Simulation summary

Formula & Space group & System & Functional & Remark & Isotropic hyperfine parameter a for ⁴⁷Ti [MHz] & Anisotropic HFCC b(⁴⁷Ti) in A∥ = A$_{iso}$ + 2b [MHz] & ⁴⁷Ti quadrupolar coupling constant [MHz] & net unpaired spin inside the atomic Voronoi polyhedron [electrons] \\
\hline
anatase TiO$_2$ & No. 141 & $\mathrm{N_{O}}$, charge 0, spin 1/2, about C2v symmetry, nucleus: Ti with 5 O at 1.92 to 2.00 Å and 1 N at 2.07 Å, 2.07 Å from the atom with the most spin & DD-PBE0 on HSE06 geometries & this charge is never the stable one & 3.16 & -0.47 & -6.15 & 0.008 \\